Calculated properties

TiCr2Al5 (space group I4/mmm) was studied in r2SCAN+SOC, where its orbital moments (spins along c, Cr) equals -0.006 μB and its orbital moments (spins along a, Cr) equals -0.009 μB.
Holes in Ca2Ni3O8 (space group C2/m) was studied in HSE06+SOC, where its Seebeck coefficient at 600 K (doping 1e+18 per cm³) equals 759 μV/K, its Seebeck coefficient at 600 K (doping 1e+19 per cm³) equals 561 μV/K, its Seebeck coefficient at 600 K (doping 1e+20 per cm³) equals 363 μV/K and its Seebeck coefficient at 600 K (doping 1e+21 per cm³) equals 173 μV/K.
monoclinic CsTlCuCl₄ (space group P2₁/m) was studied in r2SCAN+rVV10 shifted to the HSE06 gap, where its direct absorption at 589 nm equals 9.0 per μm.
Recoil-free γ-ray resonance absorption by gold-197 in monoclinic Rh₂AuZn₈ (space group C2/m) was studied in DFT-r2SCAN, where its quadrupole splitting (Au) equals -1.08 mm/s, its field gradient Vzz (Au) equals -10.0 ×10²¹ V/m² and its field gradient's asymmetry (Au) equals 0.30.
Within r2SCAN with HSE06 band edges, the point defect Oᵢ in epsilon-bismuth sesquioxide (space group Pccn) (remark: further charges may be stable) is found to have a transition level above valence band (0/-2) of 1.36 eV and a transition level below conduction band (0/-2) of 1.91 eV.
Within DFT-r2SCAN, trigonal Ba₃InHf₂O₉ (space group P3̄m1) is found to have a spin wave stiffness of 821 meV Å² and an exchange stiffness of 1.5 pJ/m.
Within r2SCAN+SOC, Co2Ni (space group C2/m) is found to have an orbital moments (spins along [1 0 −0.79], Ni) of 0.044 μB.
orthorhombic Na₂MgSiO₄ (space group Pna2₁) (calculated at 300 K) was studied in DFT-r2SCAN, where its frequency below which heat is carried in 100 nm grains (50%) equals 128 cm-1.